First-principles data

[r²SCAN] Sr5Ge3 (space group I4/mcm): net moment = 0.00 μB per atom
[r2SCAN+U] Cs3FeO4 (space group Cmm2, orthorhombic) (remark: the magnetic order is undecided): net moment = 0.38 μB per atom
[GGA-PBE] CdTe (space group P4/nbm): net moment = 0.00 μB per atom
[r²SCAN] NaBaAgC4 (space group R3m): net moment = 0.00 μB per atom
[r²SCAN] SrMgAl (space group P-62m, hexagonal): net moment = 0.00 μB per atom
[r²SCAN] Hf3Pt3Sb4 (space group I-43d, cubic): net moment = 0.00 μB per atom
[r2SCAN+rVV10] Pr3Zr2Sb3 (space group P4/mmm) (remark: 4f moments left out): net moment = 0.00 μB per atom
[r²SCAN] Ca2AlAsS2 (space group R3m, rhombohedral): net moment = 0.00 μB per atom
[r²SCAN] Mo3S4 (space group P-1): net moment = 0.11 μB per atom
[r2SCAN+rVV10] Rb2MgCrCl6 (space group Cmmm, orthorhombic) (remark: the magnetic order is undecided): net moment = 0.40 μB per atom
[r²SCAN] CsLuSe2 (space group P63/mmc, hexagonal): net moment = 0.00 μB per atom
[r2SCAN+rVV10] Ra2MgMoO6 (space group P63mc, hexagonal): net moment = 0.00 μB per atom
[GGA-PBE] Cs2PtI2Cl4 (space group I4/mmm, tetragonal): net moment = 0.00 μB per atom
[r2SCAN+rVV10] PtCOCl2 (space group P-1, triclinic): net moment = 0.00 μB per atom
[r2SCAN+rVV10] Tb2Se2S (space group Immm) (remark: 4f moments left out): net moment = 0.00 μB per atom
[r²SCAN] Eu2BiAs (space group R-3m, rhombohedral): net moment = 0.00 μB per atom
[r²SCAN] HoPt2Si2 (space group I4/mmm, tetragonal) (remark: 4f moments left out): net moment = 0.00 μB per atom
[r²SCAN] BaSrTh2O6 (space group P21/m, monoclinic): net moment = 0.00 μB per atom
[r2SCAN+rVV10] Li5MgSnSb (space group R3m): net moment = 0.00 μB per atom
[optB86b-vdW] LaTe3 (space group Cmcm): net moment = 0.00 μB per atom
[GGA-PBE] half-Heusler LiMgBi (space group F-43m): net moment = 0.00 μB per atom
[r2SCAN+U+rVV10] Mn2(SeO3)(SeO4) (space group R3, rhombohedral): net moment = 0.00 μB per atom
[r2SCAN+U] Fe5(OH)3F7 (space group P1, triclinic) (remark: the magnetic order is undecided): net moment = 0.67 μB per atom
[r²SCAN] Na3OsO6 (space group P21) (remark: the magnetic order is undecided): net moment = 0.10 μB per atom
[r2SCAN+rVV10] Eu3O4Br (space group Cmcm, orthorhombic): net moment = 2.25 μB per atom
[r²SCAN] Cs2AgAs2O7 (space group Cm, monoclinic): net moment = 0.00 μB per atom
[r2SCAN+rVV10] Na2LiBe3As3 (space group P-6m2, hexagonal): net moment = 0.00 μB per atom
[r²SCAN] LiPd2Pb (space group Fm-3m, cubic): net moment = 0.00 μB per atom
[r²SCAN] LaOsSi (space group P4/nmm, tetragonal): net moment = 0.00 μB per atom
[r²SCAN] ZrGeO4 (zirconium germanate) (space group I41/amd, tetragonal): net moment = 0.00 μB per atom
[r²SCAN] KGd2N2 (space group I4/mmm, tetragonal) (remark: the magnetic order is undecided): net moment = 0.00 μB per atom
[r²SCAN] BP (boron phosphide) (space group P-3m1, trigonal): net moment = 0.00 μB per atom